We ran r²SCAN+U on LiMnGe2O6 in C2/c (element: Li) and found that its avg. E_bind of Li in the lattice is 4.22 eV/atom, its average open-circuit voltage (OCV) for full lithium removal is 4.22 V, its ΔV/V_0 on Li insertion (V_0 = volume of the Li-free host) is -0.2 %, its decomposition energy after full lithium extraction (negative if stable) is 122 meV/atom and its average deinsertion voltage V_av (100% of Li removed) is 4.22 V.
When Li2Co(SO4)F2 in P-1 (element: Li) is calculated with r2SCAN, the avg. E_bind of Li in the lattice is 5.24 eV/atom, the average open-circuit voltage (OCV) for full lithium removal is 5.24 V, the ΔV/V_0 on Li insertion (V_0 = volume of the Li-free host) is -12.2 %, the decomposition energy after full lithium extraction (negative if stable) is 200 meV/atom and the E_hull after complete Li extraction is 200 meV/atom.
When LiFeVO4F in P-1 (element: Li) is calculated with r²SCAN+U, the avg. E_bind of Li in the lattice is 5.26 eV/atom, the average open-circuit voltage (OCV) for full lithium removal is 5.26 V, the ΔV/V_0 on Li insertion (V_0 = volume of the Li-free host) is 7.1 %, the decomposition energy after full lithium extraction (negative if stable) is 153 meV/atom and the average deinsertion voltage V_av (100% of Li removed) is 5.26 V.
When LiAl2Cr3O8 in R3m (element: Li) is calculated with r²SCAN+U, the avg. E_bind of Li in the lattice is 4.99 eV/atom, the average open-circuit voltage (OCV) for full lithium removal is 4.99 V, the ΔV/V_0 on Li insertion (V_0 = volume of the Li-free host) is 1.8 %, the decomposition energy after full lithium extraction (negative if stable) is 128 meV/atom and the average deinsertion voltage V_av (100% of Li removed) is 4.99 V.
When lithium cobalt arsenate (LiCoAsO4) in Imma (element: Li) is calculated with r²SCAN+U, the avg. E_bind of Li in the lattice is 4.58 eV/atom, the average open-circuit voltage (OCV) for full lithium removal is 4.58 V, the ΔV/V_0 on Li insertion (V_0 = volume of the Li-free host) is 7.5 %, the decomposition energy after full lithium extraction (negative if stable) is 112 meV/atom and the average deinsertion voltage V_av (100% of Li removed) is 4.58 V.
When LiFe2F6 in C2 (element: Li) is calculated with r²SCAN+U, the avg. E_bind of Li in the lattice is 3.53 eV/atom, the average open-circuit voltage (OCV) for full lithium removal is 3.53 V, the ΔV/V_0 on Li insertion (V_0 = volume of the Li-free host) is 3.5 %, the decomposition energy after full lithium extraction (negative if stable) is 18 meV/atom and the average deinsertion voltage V_av (100% of Li removed) is 3.53 V.
When Li2Co2(PO4)(P2O7) in P1 (element: Li) is calculated with r²SCAN+U, the avg. E_bind of Li in the lattice is 4.96 eV/atom, the average open-circuit voltage (OCV) for full lithium removal is 4.96 V, the ΔV/V_0 on Li insertion (V_0 = volume of the Li-free host) is 1.0 %, the decomposition energy after full lithium extraction (negative if stable) is 94 meV/atom and the average deinsertion voltage V_av (100% of Li removed) is 4.96 V.
When LiMn(CO3)2 in P2/c (element: Li) is calculated with r²SCAN+U, the avg. E_bind of Li in the lattice is 5.29 eV/atom, the average open-circuit voltage (OCV) for full lithium removal is 5.29 V, the ΔV/V_0 on Li insertion (V_0 = volume of the Li-free host) is -4.4 %, the decomposition energy after full lithium extraction (negative if stable) is 155 meV/atom and the average deinsertion voltage V_av (100% of Li removed) is 5.29 V.
When LiMnF4 in P21/c (element: Li) is calculated with r2SCAN, the avg. E_bind of Li in the lattice is 5.31 eV/atom, the average open-circuit voltage (OCV) for full lithium removal is 5.31 V, the ΔV/V_0 on Li insertion (V_0 = volume of the Li-free host) is 11.6 %, the decomposition energy after full lithium extraction (negative if stable) is 47 meV/atom and the average deinsertion voltage V_av (100% of Li removed) is 5.31 V.
We ran r²SCAN+U on Li2Mn3F12 in R-3 (element: Li) and found that its avg. E_bind of Li in the lattice is 5.93 eV/atom, its average open-circuit voltage (OCV) for full lithium removal is 5.93 V, its ΔV/V_0 on Li insertion (V_0 = volume of the Li-free host) is -1.4 %, its decomposition energy after full lithium extraction (negative if stable) is 20 meV/atom and its average deinsertion voltage V_av (100% of Li removed) is 5.93 V.
We ran r2SCAN on Li2Ni3F12 in R-3 (element: Li) and found that its avg. E_bind of Li in the lattice is 6.98 eV/atom, its average open-circuit voltage (OCV) for full lithium removal is 6.98 V, its ΔV/V_0 on Li insertion (V_0 = volume of the Li-free host) is -3.0 %, its decomposition energy after full lithium extraction (negative if stable) is 30 meV/atom and its average deinsertion voltage V_av (100% of Li removed) is 6.98 V.
When LiFeTiO4 in Imma (element: Li) is calculated with r²SCAN+U, the avg. E_bind of Li in the lattice is 5.20 eV/atom, the average open-circuit voltage (OCV) for full lithium removal is 5.20 V, the ΔV/V_0 on Li insertion (V_0 = volume of the Li-free host) is 3.4 %, the decomposition energy after full lithium extraction (negative if stable) is 296 meV/atom and the E_hull after complete Li extraction is 296 meV/atom.
When LiCrVO4F in P-1 (element: Li) is calculated with PBE+U, the avg. E_bind of Li in the lattice is 4.40 eV/atom, the average open-circuit voltage (OCV) for full lithium removal is 4.40 V and the ΔV/V_0 on Li insertion (V_0 = volume of the Li-free host) is -0.7 %.
When LiNi3NbO6 in C2 (element: Li) is calculated with r²SCAN+U, the avg. E_bind of Li in the lattice is 4.11 eV/atom, the average open-circuit voltage (OCV) for full lithium removal is 4.11 V, the ΔV/V_0 on Li insertion (V_0 = volume of the Li-free host) is 1.9 %, the decomposition energy after full lithium extraction (negative if stable) is 109 meV/atom and the average deinsertion voltage V_av (100% of Li removed) is 4.11 V.
We ran r²SCAN+U on Li2V(PO4)F2 in P-1 (element: Li) and found that its avg. E_bind of Li in the lattice is 4.11 eV/atom, its average open-circuit voltage (OCV) for full lithium removal is 4.11 V, its ΔV/V_0 on Li insertion (V_0 = volume of the Li-free host) is -1.0 %, its decomposition energy after full lithium extraction (negative if stable) is 51 meV/atom and its specific energy as a positive electrode material in lithium cells is 1114 Wh/kg.
We ran r²SCAN+U on LiNiVO4 in Cmcm (element: Li) and found that its avg. E_bind of Li in the lattice is 4.69 eV/atom, its average open-circuit voltage (OCV) for full lithium removal is 4.69 V, its ΔV/V_0 on Li insertion (V_0 = volume of the Li-free host) is 9.5 % and its average deinsertion voltage V_av (100% of Li removed) is 4.69 V.
We ran r²SCAN+U on LiCoMnO4 in Imma (element: Li) and found that its avg. E_bind of Li in the lattice is 5.10 eV/atom, its average open-circuit voltage (OCV) for full lithium removal is 5.10 V, its ΔV/V_0 on Li insertion (V_0 = volume of the Li-free host) is 2.5 %, its decomposition energy after full lithium extraction (negative if stable) is 152 meV/atom and its average deinsertion voltage V_av (100% of Li removed) is 5.10 V.
We ran r²SCAN+U on Li2Co2(SO4)3 in Fmm2 (element: Li) and found that its avg. E_bind of Li in the lattice is 5.14 eV/atom, its average open-circuit voltage (OCV) for full lithium removal is 5.14 V, its ΔV/V_0 on Li insertion (V_0 = volume of the Li-free host) is -0.2 %, its decomposition energy after full lithium extraction (negative if stable) is 44 meV/atom and its average deinsertion voltage V_av (100% of Li removed) is 5.14 V.
When LiMn2AsO6 in R3 (element: Li) is calculated with r²SCAN+U, the avg. E_bind of Li in the lattice is 4.08 eV/atom, the average open-circuit voltage (OCV) for full lithium removal is 4.08 V, the ΔV/V_0 on Li insertion (V_0 = volume of the Li-free host) is 5.7 %, the decomposition energy after full lithium extraction (negative if stable) is 74 meV/atom and the average deinsertion voltage V_av (100% of Li removed) is 4.08 V.
When Li2CoRhO4 in Imma (element: Li) is calculated with r²SCAN+U, the avg. E_bind of Li in the lattice is 3.97 eV/atom, the average open-circuit voltage (OCV) for full lithium removal is 3.97 V, the ΔV/V_0 on Li insertion (V_0 = volume of the Li-free host) is 0.2 %, the decomposition energy after full lithium extraction (negative if stable) is 243 meV/atom and the max. strain at 100% Li removal is 3.3 %.
When lithium chromium titanium oxide (LiCrTiO4) in Pmc21 (element: Li) is calculated with r²SCAN+U, the avg. E_bind of Li in the lattice is 3.98 eV/atom, the average open-circuit voltage (OCV) for full lithium removal is 3.98 V, the ΔV/V_0 on Li insertion (V_0 = volume of the Li-free host) is 6.2 %, the decomposition energy after full lithium extraction (negative if stable) is 107 meV/atom and the average deinsertion voltage V_av (100% of Li removed) is 3.98 V.
When LiCo2O4 in Imma (element: Li) is calculated with r²SCAN+U, the avg. E_bind of Li in the lattice is 5.12 eV/atom, the average open-circuit voltage (OCV) for full lithium removal is 5.12 V, the ΔV/V_0 on Li insertion (V_0 = volume of the Li-free host) is 3.1 %, the decomposition energy after full lithium extraction (negative if stable) is 242 meV/atom and the average deinsertion voltage V_av (100% of Li removed) is 5.12 V.
We ran r²SCAN+U on LiNiVF7 in C2 (element: Li) and found that its avg. E_bind of Li in the lattice is 5.23 eV/atom, its average open-circuit voltage (OCV) for full lithium removal is 5.23 V, its ΔV/V_0 on Li insertion (V_0 = volume of the Li-free host) is -1.5 %, its decomposition energy after full lithium extraction (negative if stable) is 43 meV/atom and its average deinsertion voltage V_av (100% of Li removed) is 5.23 V.
We ran r²SCAN+U on LiFe2O2(PO4) in C222 (element: Li) and found that its avg. E_bind of Li in the lattice is 4.86 eV/atom, its average open-circuit voltage (OCV) for full lithium removal is 4.86 V, its ΔV/V_0 on Li insertion (V_0 = volume of the Li-free host) is -14.5 %, its decomposition energy after full lithium extraction (negative if stable) is 146 meV/atom and its E_hull after complete Li extraction is 146 meV/atom.